First-principles data

- Ag segregated at the Σ5 (210)[001] symmetric tilt grain boundary in bcc W, one solute atom per 0.90 nm²: RPBE (remark: the same calculation in r2SCAN missed its lab check) E_seg,min (from a bulk W substitutional site, negative if bound) -1.40 eV